compound, system, method, remark, "highest harmonic wavenumber of the defect's atoms, with the host held [cm-1]", Bader charge of that F [e]
fluorine substituting for oxygen in amorphous InGaZnO4, "charge +1, as a fluoride ion, with F bonded to Zn at 2.08 Å, In at 2.13 Å, In at 2.40 Å, In at 2.47 Å", r²SCAN, a learned potential made the glass, 406, -0.80